DFT results

Calculations on trigonal Mg$_3$P$_2$ (P$\bar{3}$m1) (biaxially strained by -0.5% in the (0001) plane) with PBEsol yield a lowest optical-branch frequency at the BZ center (negative for an imaginary mode) of 165.6 1/cm, a mean clamped-ion dielectric constant of 9.271 and a mean long-wavelength refractive index of 3.045.
Calculations on a sheet of SnO (ε$_{biax}$ = -0.5% in plane) with LDA yield a lowest optical-branch frequency at the BZ center (negative for an imaginary mode) of 94.73 1/cm.
Calculations on rhombohedral ScBN$_2$ (R$\bar{3}$m) with SevenNet-0 (machine-learned potential) yield a lowest optical-branch frequency at the BZ center (negative for an imaginary mode) of -753.7 1/cm.
With MACE-MPA-0 (machine-learned potential), we obtain for rhombohedral AlIn$_3$O$_6$ (R3) (biaxially strained by -3.6% in the (0001) plane) a lowest optical-branch frequency at the BZ center (negative for an imaginary mode) of 132.4 1/cm.
With r²SCAN, we obtain for hexagonal SnAlBa (P$\bar{6}$m2) (lattice parameters set to BaAlGe values) a lowest optical-branch frequency at the BZ center (negative for an imaginary mode) of -68.69 1/cm.
With PBE+D3, we obtain for Sb2Se2Te (R-3m) (+3% biaxial strain in the (0001) plane, other dimensions held) a lowest optical-branch frequency at the BZ center (negative for an imaginary mode) of 40.92 1/cm.
With Vashishta (force field), we obtain for zinc-blende InP (biaxially strained by -3% in the (001) plane) a lowest optical-branch frequency at the BZ center (negative for an imaginary mode) of 332.0 1/cm.
Calculations on tetragonal NbInBa$_2$O$_6$ (P4/mmm) (biaxially strained by +3% in the (001) plane) with PBEsol yield a lowest optical-branch frequency at the BZ center (negative for an imaginary mode) of -301.3 1/cm.
Calculations on tetragonal Ru$_2$ScKO$_6$ (I$\bar{4}$2m) with SevenNet-l3i5 (machine-learned potential) yield a lowest optical-branch frequency at the BZ center (negative for an imaginary mode) of -199.0 1/cm.
Calculations on stannite HgCu$_2$SiTe$_4$ (I$\bar{4}$2m) (biaxially strained by -1.2% in the (001) plane) with PBEsol yield a lowest optical-branch frequency at the BZ center (negative for an imaginary mode) of 34.13 1/cm.
With GFN1-xTB (tight binding), we obtain for hexagonal FeB$_3$N$_4$ (P$\bar{6}$m2) a lowest optical-branch frequency at the BZ center (negative for an imaginary mode) of -574.8 1/cm.
Calculations on rhombohedral TiRuSi$_4$ (R$\bar{3}$m) with PET-OMat-S (machine-learned potential) yield a lowest optical-branch frequency at the BZ center (negative for an imaginary mode) of 139.5 1/cm.
With SevenNet-0 (machine-learned potential), we obtain for tetragonal HfTiCN (I$\bar{4}$m2) a lowest optical-branch frequency at the BZ center (negative for an imaginary mode) of 132.6 1/cm.
Calculations on PdRu3 (Pm-3m) with PBEsol yield a lowest optical-branch frequency at the BZ center (negative for an imaginary mode) of 141.2 1/cm.
With PBEsol, we obtain for L12 Au$_3$Pd a lowest optical-branch frequency at the BZ center (negative for an imaginary mode) of 96.25 1/cm.
With MACE-MPA-0 (machine-learned potential), we obtain for rhombohedral Ta$_5$Zr$_3$C$_8$ (R$\bar{3}$m) a lowest optical-branch frequency at the BZ center (negative for an imaginary mode) of 62.14 1/cm.
With SevenNet-0 (machine-learned potential), we obtain for rhombohedral InScO$_3$ (R32) a lowest optical-branch frequency at the BZ center (negative for an imaginary mode) of 146.6 1/cm.
Calculations on monoclinic Ga$_3$In$_3$NSb$_5$ (Cm) with PET-OMAD-S (machine-learned potential) yield a lowest optical-branch frequency at the BZ center (negative for an imaginary mode) of 29.04 1/cm.
With PET-OMAD-S+D3(BJ) (machine-learned potential), we obtain for trigonal GaIn$_3$Se$_3$S (P3m1) a lowest optical-branch frequency at the BZ center (negative for an imaginary mode) of 23.75 1/cm.
With PET-MAD-S 1.6 (machine-learned potential), we obtain for hexagonal NbNaS$_2$ (P6$_3$/mmc) (biaxially strained by -0.75% in the (0001) plane) a lowest optical-branch frequency at the BZ center (negative for an imaginary mode) of 57.07 1/cm.
With PET-MAD-S 1.6 (machine-learned potential), we obtain for ω-Ta a lowest optical-branch frequency at the BZ center (negative for an imaginary mode) of -116.6 1/cm.
With GFN1-xTB (tight binding), we obtain for GaAl2PAs2 (I-4m2) (+1% biaxial strain in the (001) plane) a lowest optical-branch frequency at the BZ center (negative for an imaginary mode) of 65.01 1/cm.
With SevenNet-l3i5 (machine-learned potential), we obtain for orthorhombic Cr$_2$LaB$_6$ (Immm) a lowest optical-branch frequency at the BZ center (negative for an imaginary mode) of 142.5 1/cm.
With r²SCAN, we obtain for trigonal B$_2$NP (P3m1) (+1% [1$\bar{1}$00] uniaxial strain) a lowest optical-branch frequency at the BZ center (negative for an imaginary mode) of 285.6 1/cm.